Simulation summary

crystal, symmetry, functional, result
CoZnSb, F-43m, r²SCAN, avg. Bader vol. (Co) 13.6 Å^3; avg. Bader vol. (Zn) 13.5 Å^3; avg. Bader vol. (Sb) 22.8 Å^3
VBa2O2F5, P-1, r²SCAN, avg. Bader vol. (Ba) 23.8 Å^3; avg. Bader vol. (V) 6.6 Å^3; avg. Bader vol. (O) 16.7 Å^3; avg. Bader vol. (F) 14.5 Å^3
Gd2GeO5, C2/c, r²SCAN, avg. Bader vol. (Gd) 15.0 Å^3; avg. Bader vol. (Ge) 8.0 Å^3; avg. Bader vol. (O) 15.8 Å^3
SnMnMgLaO6, Pc, r²SCAN+U, avg. Bader vol. (Mg) 5.3 Å^3; avg. Bader vol. (La) 17.2 Å^3; avg. Bader vol. (Mn) 8.1 Å^3; avg. Bader vol. (Sn) 9.8 Å^3; avg. Bader vol. (O) 13.2 Å^3
C4H8CoO7, P-1, r²SCAN+U+rVV10, avg. Bader vol. (Co) 9.4 Å^3; avg. Bader vol. (H) 2.8 Å^3; avg. Bader vol. (C) 7.7 Å^3; avg. Bader vol. (O) 15.7 Å^3
Ta4ScC4, I4/m, r²SCAN, avg. Bader vol. (Sc) 10.1 Å^3; avg. Bader vol. (Ta) 13.4 Å^3; avg. Bader vol. (C) 12.3 Å^3
Zr2Ru5Si2Sb, P4/mbm, r²SCAN, avg. Bader vol. (Zr) 13.3 Å^3; avg. Bader vol. (Ru) 18.2 Å^3; avg. Bader vol. (Si) 10.2 Å^3; avg. Bader vol. (Sb) 18.1 Å^3
Pd7Mg3Si4, C2/m, r²SCAN, avg. Bader vol. (Mg) 6.0 Å^3; avg. Bader vol. (Pd) 20.3 Å^3; avg. Bader vol. (Si) 14.7 Å^3
Sr5RaTe6, C2/m, r²SCAN+rVV10, avg. Bader vol. (Ra) 32.3 Å^3; avg. Bader vol. (Sr) 21.0 Å^3; avg. Bader vol. (Te) 54.5 Å^3
Nb3Pt2N, P4132, r²SCAN, avg. Bader vol. (Nb) 12.8 Å^3; avg. Bader vol. (Pt) 19.2 Å^3; avg. Bader vol. (N) 10.0 Å^3
Au2MgBa2, Ibam, r²SCAN, avg. Bader vol. (Ba) 31.6 Å^3; avg. Bader vol. (Mg) 10.2 Å^3; avg. Bader vol. (Au) 47.0 Å^3
Ga2CuPtCa, P4/nmm, r²SCAN, avg. Bader vol. (Ca) 13.8 Å^3; avg. Bader vol. (Pt) 27.6 Å^3; avg. Bader vol. (Cu) 17.3 Å^3; avg. Bader vol. (Ga) 16.3 Å^3
C10H12N2NiO6S2, P-1, r²SCAN+rVV10, avg. Bader vol. (N) 12.1 Å^3; avg. Bader vol. (H) 4.3 Å^3; avg. Bader vol. (Ni) 8.8 Å^3; avg. Bader vol. (C) 10.1 Å^3; avg. Bader vol. (O) 15.9 Å^3; avg. Bader vol. (S) 13.7 Å^3
Cr3CP, Cmcm, r²SCAN, avg. Bader vol. (Cr) 9.7 Å^3; avg. Bader vol. (C) 10.5 Å^3; avg. Bader vol. (P) 16.8 Å^3
beta-GeS2, P21/c, r²SCAN+rVV10, avg. Bader vol. (Ge) 12.5 Å^3; avg. Bader vol. (S) 31.8 Å^3
In2MoTeO8, Cmmm, r²SCAN, avg. Bader vol. (In) 11.4 Å^3; avg. Bader vol. (Mo) 9.9 Å^3; avg. Bader vol. (Te) 11.3 Å^3; avg. Bader vol. (O) 13.1 Å^3